Computed values

Y₂Se₃ [C2/m, no. 12] | HSE06 | calculated band gap E_g: 2.1 eV
Zn₄Te₃Se [P-43m, no. 215] | B1WC | calculated band gap E_g: 1.9 eV
In₂GaAlSb₄ [Pm, no. 6] | HISS+SOC | calculated band gap E_g: 0.5 eV
AgInSeTe [Cc, no. 9] | mTASK | calculated band gap E_g: 1.0 eV
NbCu [P4/mmm, no. 123] | AM05+SOC | calculated band gap E_g: 0.0 eV
Y2AlGaW2O12 [P-3], on the lattice of Sc2AlGaW2O12 | DD-r2SCANH | calculated band gap E_g: 5.5 eV
AuO₂F₆ [P-1, no. 2], under 1 GPa | HSE12s | calculated band gap E_g: 2.7 eV
InGaPSb [Pm, no. 6] | PBEsol0+SOC | calculated band gap E_g: 1.0 eV
SrCO₃ [Ama2, no. 40] | HSE06 | calculated band gap E_g: 6.3 eV
In₂SeS [Cm, no. 8], +2% uniaxial deformation along [010], cell otherwise fixed | DD-r2SCANH | calculated band gap E_g: 2.0 eV
cubic BAs, +2% (110) biaxial strain, out-of-plane dimension fixed | HSE06 | calculated band gap E_g: 1.8 eV; vs experimental value: unstrained BAs (F-43m): band gap 1.8 eV (approximate value)
Sc₄HfTiIr₆ [C2/m, no. 12], +1% (100) biaxial strain | r2SCAN+SOC | calculated band gap E_g: 0.0 eV
SrRhSn [P4/nmm, no. 129], uniaxial [110] strain of +3% | HSE06 | calculated band gap E_g: 0.0 eV
Ba₂LaTaO₆ [C2/m, no. 12] | r²SCAN | calculated band gap E_g: 4.1 eV
Pd₁₀CoNi [I4/mmm, no. 139] | PBEsol | calculated band gap E_g: 0.0 eV
Pt₂IrGe [Fmmm, no. 69] | HSE06 | calculated band gap E_g: 0.0 eV
CaCu2O4 [I41/a] | r2SCAN0 | calculated band gap E_g: 3.2 eV
L12 MnNi₃, uniaxial [001] strain of -2% | HSE06 | calculated band gap E_g: 0.0 eV; vs experimental value: unstrained MnNi3 (ordered fcc, Pm-3m): band gap 0 eV (metallic, no gap)
K₃RbS₂ [P-4m2, no. 115], under 0.5 GPa | r²SCAN | calculated band gap E_g: 2.6 eV
SiF₄ [I-43m, no. 217], under 6 GPa | HSE06+D3 | calculated band gap E_g: 10.4 eV
ringwoodite (Mg₂SiO₄) | M06-SX | calculated band gap E_g: 7.7 eV; vs experimental value: Mg2SiO4 (forsterite, Pnma): band gap 8.7 eV (300 K, normal-incidence specular reflectance)
NiAs-type SnCu | HSE06 | calculated band gap E_g: 0.0 eV
GeSi2C3 [Cm] | HSE03 | calculated band gap E_g: 0.9 eV
MgIr3 [Imm2] | HSE12 | calculated band gap E_g: 0.0 eV
BAl₃Sb₄ [R3m, no. 160], under 0.5 GPa | HSE06 (remark: doubtful) | calculated band gap E_g: 0.2 eV
CsKTe [F-43m] | LDA | calculated band gap E_g: 1.8 eV
Cd2Be2S3Se [R3m] | GW (G0W0@PBE) | calculated band gap E_g: 2.6 eV
TiZr₃Pd₂ [P4mm, no. 99] | HSE06 | calculated band gap E_g: 0.0 eV
PbHg₂ZnSe₄ [Pm, no. 6] | B1WC | calculated band gap E_g: 1.0 eV
YLuAt₆ [Amm2, no. 38] | rev-vdW-DF2 | calculated band gap E_g: 1.6 eV
SrPtO₃ [Imma, no. 74] | evGW@r2SCAN | calculated band gap E_g: 1.3 eV
In₂Ga₂Al₂SbAs₅ [P1, no. 1] | GW (G0W0@HSE06) | calculated band gap E_g: 1.4 eV